Task: estimate the HSE06 + one-dimensional multiphonon theory result for the point defect Mn_Ti in anatase TiO₂ (I4₁/amd) (net magnetization 2 μB (q = +1), 3 μB (q = 0)) (remark: the same atoms are lower as another defect; the spin is unsure; may be a broken-symmetry spin state; the host also self-traps holes; from an extrapolated curve; such values missed their lab check badly, and real capture can be far faster).
Answer: direct multiphonon hole capture cross-section at 300 K, charge state 0 1.5e-15 cm², direct multiphonon hole capture cross-section at 150 K, charge state 0 1.6e-15 cm², direct multiphonon hole capture cross-section at 450 K, charge state 0 1.5e-15 cm², direct multiphonon hole capture coefficient at 300 K for the defect in charge state 0 1.4e-08 cm³/s and E_a(σ_p) near 300 K, q = 0 before capture 0.00 eV

Task: estimate the HISS + one-dimensional multiphonon theory with HSE06 coupling result for the point defect Mg_Zr in baddeleyite (ZrO₂) (net magnetization 1 μB (q = +1), 0 μB (q = 0)) (remark: the same atoms are lower as another defect; the carrier changes its orbital on the way; the host also self-traps holes; from an extrapolated curve; near or past the s-wave limit, so it only shows fast capture; such values missed their lab check badly, and real capture can be far faster).
Answer: direct multiphonon hole capture cross-section at 300 K, charge state 0 2.1e-14 cm²

Q: What does HSE06 + one-dimensional multiphonon theory give for Hf on Al's site next to interstitial H in alpha-Al2O3 (R-3c) (net spin 0 μB at charge +2 and 1 μB at charge +1, in a metastable form at charge +2) (remark: one charge is never the lowest (negative U); the pair isn't bound at some charges; one vibration describes it poorly; depends on where the coupling is taken; such values missed their lab check badly, and real capture can be far faster)?
A: The direct multiphonon hole capture cross-section at 300 K, charge state +1 is 2.3e-18 cm², the direct multiphonon hole capture cross-section at 150 K, charge state +1 is 2.9e-19 cm², the direct multiphonon hole capture cross-section at 450 K, charge state +1 is 6.1e-18 cm², the direct multiphonon hole capture coefficient at 300 K for the defect in charge state +1 is 1.8e-11 cm³/s and the E_a(σ_p) near 300 K, q = +1 before capture is 0.07 eV.

Task: estimate the DD-r2SCAN + one-dimensional multiphonon theory with HSE06 coupling result for the B_C-Va_Si associate in 4H-SiC (P6₃mc) (hexagonal (h) Si site and quasicubic (k) C site, spin moment 1 μB (q = 0) and 2 μB (q = -1), metastable at q = 0) (remark: the same atoms are lower as another defect; may be a broken-symmetry spin state; from an extrapolated curve; other routes probably dominate; such values missed their lab check badly, and real capture can be far faster).
Answer: direct multiphonon hole capture cross-section at 300 K, charge state -1 4.5e-18 cm²

Q: What does HSE06 + one-dimensional multiphonon theory give for the Va_O-Va_O associate in monoclinic HfO₂ (P2₁/c) (on O bonded to 4 Hf at 2.20 Å on average and O bonded to 4 Hf at 2.20 Å on average, magnetization 1 μB per cell at charge -1 and 0 μB per cell at charge -2) (remark: the spin is unsure; other routes probably dominate; such values missed their lab check badly, and real capture can be far faster)?
A: The electron-capture cross section of the -1 charge state at 300 K, direct multiphonon process is 8.5e-20 cm², the electron-capture cross section of the -1 charge state at 150 K, direct multiphonon process is 2.4e-20 cm², the electron-capture cross section of the -1 charge state at 450 K, direct multiphonon process is 1.4e-19 cm², the electron capture coefficient C_n at 300 K by direct multiphonon capture, initial charge state -1 is 8e-13 cm³/s and the E_a of the electron capture cross section around 300 K, defect initially in charge state -1 is 0.04 eV.

Task: estimate the r2SCAN + one-dimensional multiphonon theory with HSE06 coupling result for the Va_Si-Hᵢ associate in zinc-blende Si₀.₅Ge₀.₅ (atomically ordered alloy, net magnetization 1 μB/cell (q = 0), 2 μB/cell (q = -1)) (remark: the spin is unsure; other routes probably dominate; such values missed their lab check badly, and real capture can be far faster).
Answer: electron-capture cross section of the 0 charge state at 300 K, direct multiphonon process 3.5e-21 cm²

Task: estimate the r2SCAN + one-dimensional multiphonon theory with HSE06 coupling result for the Pt_Si-Se_Si associate in diamond cubic Si (net magnetization 0 μB (q = +2), 1 μB (q = +1)) (remark: such values missed their lab check badly, and real capture can be far faster).
Answer: direct multiphonon hole capture cross-section at 300 K, charge state +1 3.4e-16 cm²

Q: What does DD-r2SCAN + one-dimensional multiphonon theory with HSE06 coupling give for Be on Ga's site next to Sc on Ga's site in wurtzite GaN (P63mc) (net spin 1 μB at charge 0 and 0 μB at charge -1) (remark: from an extrapolated curve; near or past the s-wave limit, so it only shows fast capture; such values missed their lab check badly, and real capture can be far faster)?
A: The direct multiphonon hole capture cross-section at 300 K, charge state -1 is 3.5e-13 cm².

Task: estimate the HISS + one-dimensional multiphonon theory with HSE06 coupling result for the C_N-Va_Al associate in wurtzite AlN (net magnetization 1 μB (q = -1), 0 μB (q = -2)) (remark: one charge is never the lowest (negative U); from an extrapolated curve; other routes probably dominate; such values missed their lab check badly, and real capture can be far faster).
Answer: direct multiphonon hole capture cross-section at 300 K, charge state -2 1.9e-22 cm²

Q: What does HSE06 + one-dimensional multiphonon theory give for the B_Si-Va_N associate in beta-Si₃N₄ (at the N site with 3 Si neighbors (average distance 1.73 Å), spin moment 1 μB in the +1 charge state and 0 μB in the 0 charge state) (remark: one charge is never the lowest (negative U); from an extrapolated curve; such values missed their lab check badly, and real capture can be far faster)?
A: The direct multiphonon hole capture cross-section at 300 K, charge state 0 is 4.2e-17 cm², the direct multiphonon hole capture cross-section at 150 K, charge state 0 is 3.1e-17 cm², the direct multiphonon hole capture cross-section at 450 K, charge state 0 is 5.4e-17 cm², the direct multiphonon hole capture coefficient at 300 K for the defect in charge state 0 is 4.8e-10 cm³/s and the E_a(σ_p) near 300 K, q = 0 before capture is 0.02 eV.

Task: estimate the HSE06 + one-dimensional multiphonon theory result for the Sn_In-W_In associate in indium gallium zinc oxide InGaZnO₄ (P2/m) (ordered cation arrangement, In site with 6 O at 2.19 Å average plus In site with 6 O at 2.19 Å average, magnetization 1 μB in charge state +3, 2 μB in charge state +2, metastable geometry in charge state +3) (remark: the pair isn't bound at some charges; such values missed their lab check badly, and real capture can be far faster).
Answer: electron-capture cross section of the +3 charge state at 300 K, direct multiphonon process 3.4e-14 cm², electron-capture cross section of the +3 charge state at 150 K, direct multiphonon process 7.5e-14 cm², electron-capture cross section of the +3 charge state at 450 K, direct multiphonon process 2e-14 cm², electron capture coefficient C_n at 300 K by direct multiphonon capture, initial charge state +3 7.9e-07 cm³/s and E_a of the electron capture cross section around 300 K, defect initially in charge state +3 -0.03 eV

Q: What does DD-r2SCAN + one-dimensional multiphonon theory with HSE06 coupling give for the point defect Bᵢ in low quartz (SiO₂) (spin-polarized, total moment 0 μB at charge state -1 and 1 μB at charge state -2, not the lowest-energy structure but a metastable one at charge state -2) (remark: the repulsion is overstated; such values missed their lab check badly, and real capture can be far faster)?
A: The electron-capture cross section of the -1 charge state at 300 K, direct multiphonon process is 1.3e-20 cm².

Task: estimate the HSE06 + one-dimensional multiphonon theory result for the point defect Ag_Ti in tetragonal TiSrO₃ (I4/mcm) (net magnetization 1 μB (q = -2), 0 μB (q = -3)) (remark: depends on the cell's size; may include a distortion of the host itself; from an extrapolated curve; other routes probably dominate; such values missed their lab check badly, and real capture can be far faster).
Answer: direct multiphonon hole capture cross-section at 300 K, charge state -3 1.7e-18 cm², direct multiphonon hole capture cross-section at 150 K, charge state -3 7.1e-19 cm², direct multiphonon hole capture cross-section at 450 K, charge state -3 4.6e-18 cm², direct multiphonon hole capture coefficient at 300 K for the defect in charge state -3 1.1e-11 cm³/s and E_a(σ_p) near 300 K, q = -3 before capture 0.05 eV

Task: estimate the DD-r2SCAN + one-dimensional multiphonon theory with HSE06 coupling result for the point defect Cl_O in cubic Y₂O₃ (net magnetization 1 μB (q = 0), 2 μB (q = -1)) (remark: from an extrapolated curve; such values missed their lab check badly, and real capture can be far faster).
Answer: electron-capture cross section of the 0 charge state at 300 K, direct multiphonon process 2.4e-14 cm²

Q: What does r2SCAN + one-dimensional multiphonon theory with HSE06 coupling give for the Ta_Hf-Hᵢ associate in ordered Hf₀.₅Zr₀.₅O₂ (Pc) (net magnetization 0 μB (q = +2), 1 μB (q = +1)) (remark: one charge is never the lowest (negative U); the pair isn't bound at some charges; from an extrapolated curve; near or past the s-wave limit, so it only shows fast capture; such values missed their lab check badly, and real capture can be far faster)?
A: The electron-capture cross section of the +2 charge state at 300 K, direct multiphonon process is 1.3e-13 cm².

Task: estimate the r2SCAN + one-dimensional multiphonon theory with HSE06 coupling result for the point defect Se_O in bixbyite In₂O₃ (net magnetization 1 μB (q = +1), 0 μB (q = 0)) (remark: one charge is never the lowest (negative U); the host also self-traps holes; from an extrapolated curve; depends on where the coupling is taken; such values missed their lab check badly, and real capture can be far faster).
Answer: direct multiphonon hole capture cross-section at 300 K, charge state 0 1.5e-15 cm²